{"formula": "clean (100) surface of copper", "case": "reaction BuSH → SBu* + H* (by S-H scission; BuSH = butanethiol), cell footprint 1.01 nm²", "xc": "r2SCAN+rVV10", "d_TS(S–H) of the bond cleaved in the reaction [Å]": 1.65, "lower limit on the imaginary-mode wavenumber at the TS [1/cm]": 783, "zero-point energy correction to the transition-state energy relative to the separated reactants [eV]": -0.14}